Formula, Space group, Theory, Result
Ba3FeRu2O9, P63mc, r2SCAN+U, "Drude plasma frequency 1.74 eV; vF,rms 3.14 ×10⁵ m/s; ρ0λ product 51.5 ×10⁻¹⁶ Ω m²; minimum unscreened plasma frequency 0.05 eV; largest principal plasma frequency 2.13 eV; ρ0λ along the best axis 34.4 ×10⁻¹⁶ Ω m²"
Sc₄Ir₂In₅, P2/m, r²SCAN, "Drude plasma frequency 3.92 eV; vF,rms 4.71 ×10⁵ m/s; ρ0λ product 16.9 ×10⁻¹⁶ Ω m²; minimum unscreened plasma frequency 2.82 eV; largest principal plasma frequency 5.16 eV; ρ0λ along the best axis 11.1 ×10⁻¹⁶ Ω m²"
CoIr₂, Immm, r²SCAN, "Drude plasma frequency 6.60 eV; vF,rms 4.40 ×10⁵ m/s; ρ0λ product 5.47 ×10⁻¹⁶ Ω m²; minimum unscreened plasma frequency 5.88 eV; largest principal plasma frequency 7.37 eV; ρ0λ along the best axis 4.57 ×10⁻¹⁶ Ω m²"
La₂Ru₅Si₄, Fmmm, r²SCAN, "Drude plasma frequency 2.06 eV; vF,rms 4.06 ×10⁵ m/s; ρ0λ product 50.4 ×10⁻¹⁶ Ω m²; minimum unscreened plasma frequency 1.92 eV; largest principal plasma frequency 2.17 eV; ρ0λ along the best axis 43.6 ×10⁻¹⁶ Ω m²"
Ca₃Pt₂As₃, Cmcm, r²SCAN, "Drude plasma frequency 2.45 eV; vF,rms 4.63 ×10⁵ m/s; ρ0λ product 40.9 ×10⁻¹⁶ Ω m²; minimum unscreened plasma frequency 1.06 eV; largest principal plasma frequency 3.64 eV; ρ0λ along the best axis 21.4 ×10⁻¹⁶ Ω m²"
PtZn₂, Immm, r²SCAN, "Drude plasma frequency 8.06 eV; vF,rms 11.7 ×10⁵ m/s; ρ0λ product 9.00 ×10⁻¹⁶ Ω m²; minimum unscreened plasma frequency 6.59 eV; largest principal plasma frequency 8.87 eV; ρ0λ along the best axis 7.69 ×10⁻¹⁶ Ω m²"
CaHg₃, P6₃/mmc, r²SCAN, "Drude plasma frequency 5.72 eV; vF,rms 8.59 ×10⁵ m/s; ρ0λ product 13.6 ×10⁻¹⁶ Ω m²; minimum unscreened plasma frequency 5.66 eV; largest principal plasma frequency 5.84 eV; ρ0λ along the best axis 12.7 ×10⁻¹⁶ Ω m²"
La₃PdGa₁₀, Pmmm, r²SCAN, "Drude plasma frequency 3.28 eV; vF,rms 5.25 ×10⁵ m/s; ρ0λ product 25.4 ×10⁻¹⁶ Ω m²; minimum unscreened plasma frequency 1.96 eV; largest principal plasma frequency 3.81 eV; ρ0λ along the best axis 18.4 ×10⁻¹⁶ Ω m²"
ScPtP, P6̄2m, r²SCAN, "Drude plasma frequency 1.57 eV; vF,rms 3.55 ×10⁵ m/s; ρ0λ product 74.7 ×10⁻¹⁶ Ω m²; minimum unscreened plasma frequency 1.35 eV; largest principal plasma frequency 1.93 eV; ρ0λ along the best axis 52.8 ×10⁻¹⁶ Ω m²"
SrCuGa, P2₁3, r²SCAN, "Drude plasma frequency 2.48 eV; vF,rms 4.84 ×10⁵ m/s; ρ0λ product 41.4 ×10⁻¹⁶ Ω m²"
Mn2MoAl, Fm-3m, r²SCAN, "Drude plasma frequency 3.25 eV; vF,rms 3.81 ×10⁵ m/s; ρ0λ product 18.7 ×10⁻¹⁶ Ω m²; spin polarisation of the current 24 %"
Ti6FeAs2, P-62m, r²SCAN, "Drude plasma frequency 1.58 eV; vF,rms 1.66 ×10⁵ m/s; ρ0λ product 37.5 ×10⁻¹⁶ Ω m²; minimum unscreened plasma frequency 1.04 eV; largest principal plasma frequency 2.30 eV; ρ0λ along the best axis 20.2 ×10⁻¹⁶ Ω m²"
Y₂Ni₅C₃, P4/mbm, r²SCAN, "Drude plasma frequency 1.53 eV; vF,rms 1.96 ×10⁵ m/s; ρ0λ product 44.3 ×10⁻¹⁶ Ω m²; minimum unscreened plasma frequency 1.50 eV; largest principal plasma frequency 1.58 eV; ρ0λ along the best axis 40.2 ×10⁻¹⁶ Ω m²"
SrAg₈Te₆, R3̄, r2SCAN+rVV10, "Drude plasma frequency 2.35 eV; vF,rms 3.06 ×10⁵ m/s; ρ0λ product 29.1 ×10⁻¹⁶ Ω m²; minimum unscreened plasma frequency 1.79 eV; largest principal plasma frequency 2.58 eV; ρ0λ along the best axis 24.6 ×10⁻¹⁶ Ω m²"
Li2CoCr2O6, C2/m, r2SCAN+U, "Drude plasma frequency 1.11 eV; vF,rms 1.44 ×10⁵ m/s; ρ0λ product 63.4 ×10⁻¹⁶ Ω m²; minimum unscreened plasma frequency 0.42 eV; largest principal plasma frequency 1.78 eV; ρ0λ along the best axis 24.7 ×10⁻¹⁶ Ω m²"
MgHf₃P₄, P2/c, r²SCAN, "Drude plasma frequency 4.19 eV; vF,rms 6.01 ×10⁵ m/s; ρ0λ product 18.1 ×10⁻¹⁶ Ω m²; minimum unscreened plasma frequency 3.66 eV; largest principal plasma frequency 4.55 eV; ρ0λ along the best axis 14.5 ×10⁻¹⁶ Ω m²"
Ti₃NiGa₂C, Fd3̄m, r²SCAN, "Drude plasma frequency 1.78 eV; vF,rms 1.40 ×10⁵ m/s; ρ0λ product 23.5 ×10⁻¹⁶ Ω m²"
Ag₅Br₆, C2/m, r2SCAN+rVV10, "Drude plasma frequency 1.84 eV; vF,rms 3.00 ×10⁵ m/s; ρ0λ product 48.4 ×10⁻¹⁶ Ω m²; minimum unscreened plasma frequency 0.61 eV; largest principal plasma frequency 2.92 eV; ρ0λ along the best axis 20.4 ×10⁻¹⁶ Ω m²"
CaNi₂Sn, R3̄m, r²SCAN, "Drude plasma frequency 5.39 eV; vF,rms 6.31 ×10⁵ m/s; ρ0λ product 11.0 ×10⁻¹⁶ Ω m²; minimum unscreened plasma frequency 2.91 eV; largest principal plasma frequency 6.27 eV; ρ0λ along the best axis 8.25 ×10⁻¹⁶ Ω m²"
ScHf4TaGe4, P4/m, r²SCAN, "Drude plasma frequency 2.93 eV; vF,rms 3.28 ×10⁵ m/s; ρ0λ product 20.1 ×10⁻¹⁶ Ω m²; minimum unscreened plasma frequency 2.89 eV; largest principal plasma frequency 3.01 eV; ρ0λ along the best axis 20.0 ×10⁻¹⁶ Ω m²"
Y₄SiSeS₂, P2/m, r²SCAN, "Drude plasma frequency 4.28 eV; vF,rms 7.10 ×10⁵ m/s; ρ0λ product 19.9 ×10⁻¹⁶ Ω m²; minimum unscreened plasma frequency 3.87 eV; largest principal plasma frequency 4.71 eV; ρ0λ along the best axis 17.4 ×10⁻¹⁶ Ω m²"
Y₂CuAuSn₂, Pm, r²SCAN, "Drude plasma frequency 1.01 eV; vF,rms 3.00 ×10⁵ m/s; ρ0λ product 155 ×10⁻¹⁶ Ω m²; minimum unscreened plasma frequency 0.91 eV; largest principal plasma frequency 1.11 eV; ρ0λ along the best axis 133 ×10⁻¹⁶ Ω m²"
Y₂NiAlSi, Imm2, r²SCAN, "Drude plasma frequency 3.38 eV; vF,rms 3.88 ×10⁵ m/s; ρ0λ product 19.2 ×10⁻¹⁶ Ω m²; minimum unscreened plasma frequency 2.06 eV; largest principal plasma frequency 4.23 eV; ρ0λ along the best axis 14.7 ×10⁻¹⁶ Ω m²"
BaCu₂Zn₅, Immm, r²SCAN, "Drude plasma frequency 5.46 eV; vF,rms 6.43 ×10⁵ m/s; ρ0λ product 12.0 ×10⁻¹⁶ Ω m²; minimum unscreened plasma frequency 4.62 eV; largest principal plasma frequency 6.53 eV; ρ0λ along the best axis 8.88 ×10⁻¹⁶ Ω m²"